Calculated properties

formula	symmetry	case	theory	result
ordered Cd0.875Zn0.125Se	P3m1	Al substituting for Cd (site 5 of 7), 1/21 substitution	PBEsol	a-axis length 4.267 Å; c lattice constant 27.86 Å; mean dopant-site bond length (CN = 4) 2.430 Å; volume change per atom -0.160 %
ordered Hf0.4Zr0.6S2	-	2D form	r2SCAN	a-axis length 3.679 Å; length of lattice vector b 16.01 Å; vertical height h between the lowest and highest atoms 2.893 Å